Simulation summary

With PBE0-D3(BJ)/SMD//B3LYP-D4, we obtain for Si–H bond oxidation by peracetic acid (PAA) in water for the SiH(GeH3)2-H cluster model of SiGe (+3 explicit H2O, 1 M etchant, 1-step oxidation) (remark: this method missed its lab check; the change with temperature is unreliable; B3LYP-D4 and ωB97M-V disagree, so the saddle may be misplaced) a log10 of the Eyring rate per bond in s⁻¹ (80 °C, 1 mol/L of etchant) of -5.2.

Calculations on the aqueous Si(OH)F2-OSiH3 + F⁻ reaction (Si–O cleavage, SiO2 cluster model) (no further explicit waters, etchant at 1 mol/L, associative path) with DLPNO-CCSD(T)/CBS//B3LYP-D4 plus ωB97M-V/SMD solvation (remark: this method missed its lab check; the change with temperature is unreliable; with so few waters the separated reactants lie too high, so the etchant seems too reactive) yield a log10 of the Eyring rate per bond in s⁻¹ (80 °C, 1 mol/L of etchant) of -0.7.

Calculations on the aqueous cleavage of the Si-O bond of SiF3-OAs(OH)2 (a cluster model of arsenic-doped oxide) by H3PO4 (3 further explicit waters, etchant at 1 mol/L, associative path) with ωB97M-V/C-PCM//B3LYP-D4 (remark: this method missed its lab check; the change with temperature is unreliable) yield a log10 of the Eyring rate per bond in s⁻¹ (80 °C, 1 mol/L of etchant) of 3.3 and a log10 of the Eyring rate per bond in s⁻¹ (160 °C, 1 mol/L of etchant) of 2.9.

With LC-ωPBE-D3(BJ)/SMD//B3LYP-D4, we obtain for the hydrolysis of the B–F bond in [B(OH)F2–F]⁻ by H2O in aqueous solution (3 further explicit waters, in pure water, dissociative path) (remark: this method missed its lab check; the change with temperature is unreliable; rough, as its top isn't a saddle) a log10 of the Eyring rate per bond in s⁻¹ (80 °C, in pure water) of -2.3 and a log10 of the Eyring rate per bond in s⁻¹ (160 °C, in pure water) of -0.7.